Simulation summary

In₂Ga₂As₃Sb (P3m1, trigonal), pressure: 1 GPa by optB88-vdW → volume 28.2 Å³/atom
MgAg₂SiS₄ (P-42m, tetragonal) by PBEsol → volume 21.0 Å³/atom
GaSbSeTe₂ (Cm, monoclinic) by rVV10 → density 5.560 g/cm³, mean distance to the nearest neighbour 2.789 Å, mean distance from Ga to its 6 nearest neighbours 3.153 Å
NbSi (Pm-3m, cubic) by RPA@r2SCAN → energy relative to the Cmcm structure 408.6 meV/atom
CaPtPb₂O₆ (Cmmm, orthorhombic), uniaxially strained by +4.5% along [100] by MACE-MPA-0 (machine-learned potential) (remark: without LO-TO splitting) → top optical phonon 524 cm-1
GdSnO (P4/nmm) by PBEsol → density of states within about 0.2 eV of the Fermi level 0.220 states/eV per atom, spin polarisation near the Fermi level 1.94 %, shear modulus (Hill average) 31.65 GPa, Young's modulus (Hill average) 83.12 GPa, elastic constant C11 114.5 GPa, elastic constant C12 65.09 GPa
WAlS₄ (Cmmm, orthorhombic) by LDA → energy of formation -0.73 eV/atom
ScAuIn (F-43m) by HSE06 → computed band gap 0.00 eV